Simulation summary

H in the Mo Σ17 (530)[001] symmetric tilt GB (bcc), one solute atom per 0.87 nm² by DFT (PBEsol) (remark: the same calculation in r2SCAN missed its lab check) -> segregation energy from an interstitial site in bulk Mo (negative if bound) (most stable site) -0.86 eV